First-principles data

gaseous Ru(EtCp)(CO)2 (name: dicarbonyl(ethylcyclopentadienyl)ruthenium) was studied in binary-encounter-Bethe (BEB) theory on G0W0 levels//ωB97X-D3(BJ) (remark: not checked against measurements), where its total electron-impact ionization cross section at 50 eV equals 28.0 Å², its total electron-impact ionization cross section at 70 eV equals 29.8 Å², its total electron-impact ionization cross section at 100 eV equals 29.3 Å², its total electron-impact ionization cross section at 200 eV equals 23.7 Å², its total electron-impact ionization cross section at 500 eV equals 14.1 Å² and its total electron-impact ionization cross section at 1000 eV equals 8.62 Å².

Within binary-encounter-Bethe (BEB) theory on G0W0 levels//ωB97X-D3(BJ), gaseous La(NH2)(NEtMe)2 (name: amidobis(ethylmethylamido)lanthanum) (remark: not checked against measurements) is found to have a total electron-impact ionization cross section at 50 eV of 32.3 Å², a total electron-impact ionization cross section at 70 eV of 33.7 Å², a total electron-impact ionization cross section at 100 eV of 32.5 Å², a total electron-impact ionization cross section at 200 eV of 25.4 Å², a total electron-impact ionization cross section at 500 eV of 14.7 Å² and a total electron-impact ionization cross section at 1000 eV of 8.88 Å².

gaseous Rh(C5Me5)(cod) (name: (1,5-cyclooctadiene)(pentamethylcyclopentadienyl)rhodium) was studied in binary-encounter-Bethe (BEB) theory on G0W0 levels//ωB97X-D3(BJ) (remark: not checked against measurements), where its total electron-impact ionization cross section at 50 eV equals 55.9 Å², its total electron-impact ionization cross section at 70 eV equals 58.2 Å², its total electron-impact ionization cross section at 100 eV equals 56.1 Å², its total electron-impact ionization cross section at 200 eV equals 44.0 Å², its total electron-impact ionization cross section at 500 eV equals 25.6 Å² and its total electron-impact ionization cross section at 1000 eV equals 15.4 Å².

gaseous Cr(CO)4(NH3) (name: amminetetracarbonylchromium) was studied in binary-encounter-Bethe (BEB) theory on G0W0 levels//ωB97X-D3(BJ) (remark: not checked against measurements), where its total electron-impact ionization cross section at 50 eV equals 18.4 Å², its total electron-impact ionization cross section at 70 eV equals 20.3 Å², its total electron-impact ionization cross section at 100 eV equals 20.6 Å², its total electron-impact ionization cross section at 200 eV equals 17.6 Å², its total electron-impact ionization cross section at 500 eV equals 10.9 Å² and its total electron-impact ionization cross section at 1000 eV equals 6.81 Å².

Within binary-encounter-Bethe (BEB) theory on G0W0 levels//ωB97X-D3(BJ), gaseous B(PH3) (name: (phosphine)boron) (remark: not checked against measurements; a ground state's spin is unsure) is found to have a total electron-impact ionization cross section at 50 eV of 7.99 Å², a total electron-impact ionization cross section at 70 eV of 7.89 Å², a total electron-impact ionization cross section at 100 eV of 7.24 Å², a total electron-impact ionization cross section at 200 eV of 5.28 Å², a total electron-impact ionization cross section at 500 eV of 2.91 Å² and a total electron-impact ionization cross section at 1000 eV of 1.72 Å².

Within binary-encounter-Bethe (BEB) theory on Hartree-Fock orbitals with an ωB97M-V threshold, gaseous TeMe(NHtBu) (name: (tert-butylamido)(methyl)tellurium) (remark: not checked against measurements) is found to have a total electron-impact ionization cross section at 50 eV of 20.1 Å², a total electron-impact ionization cross section at 70 eV of 20.9 Å², a total electron-impact ionization cross section at 100 eV of 20.0 Å², a total electron-impact ionization cross section at 200 eV of 15.5 Å², a total electron-impact ionization cross section at 500 eV of 8.96 Å² and a total electron-impact ionization cross section at 1000 eV of 5.39 Å².